Simulation summary

DFT (PBE) predicts that Pb2ZrTiO6 (P4/mmm) (on the lattice of Ca2ZrTiO6) has an average nearest-neighbor distance of 2.132 Å and a mean distance d_avg of the 12 nearest atoms from the Pb site of 2.844 Å.